DFT results

PBEsol predicts that Ni₂AuCu in I4̄m2, No. 119 has an average volume per atom of 12 Å^3/atom.

r2SCAN+D3(BJ) gives Mg₂CdZnSe₄ in Cm, No. 8 (remark: doubtful: it includes the strain energy of another functional's geometry) a formation energy of -1.1 eV per atom.

r2SCAN gives Ba5SrS6 in C2/m a calculated band gap of 2.6 eV.

PBEsol+DMFT predicts that a (10-10) film of TaCrGe (about 12 Å thick (on the ordered crystal's own axes)) has a maximum dynamically screened moment of a d shell in the paramagnetic state of 2.308 μ_B and a largest instantaneous d-shell magnetic moment of 2.934 μ_B.

rVV10 gives Hf2ZrSeTe5 in P3m1 a density of states N(E) averaged over approximately EF ± 0.4 eV of 0.267 states/eV per atom.

r2SCAN+rVV10 gives a neutral missing gallium atom in RuCoGa₂ in Fm3̄m, No. 225 (supercell of 32 atoms) a density of states N(E) averaged over approximately EF ± 0.4 eV of 0.768 states/eV per atom.

r2SCAN gives the (010) surface of Mo3CoNi2Si3 in Imm2 (4.0 Å film) a density of states N(E) averaged over approximately EF ± 0.2 eV of 0.581 states/eV per atom.

HISS+SOC gives the (11-20) surface of TaVMoC2 in R3m (9.1 Å film) a work function of 3.8 eV.

PBEsol predicts that the (10-10) surface of TiAl2 in P63/mmc (13.2 Å film) has a work function of 4.1 eV.

r2SCAN gives the (110) V₅WRu₄ surface in P4/mmm, No. 123 (thickness t = 8.5 Å) a surface energy of 2.7 J/m^2.

GAM predicts that CaPt₂ZnSi in P4/nmm, No. 129 has a density of states N(E) averaged over approximately EF ± 0.4 eV of 0.470 states/eV per atom.

PBEsol gives barium-site strontium (6-fold site) in Ba₈AuN₂ in C2/m, No. 12 (Sr doping level: 6.25%) a density of states N(E) averaged over approximately EF ± 0.4 eV of 0.913 states/eV per atom.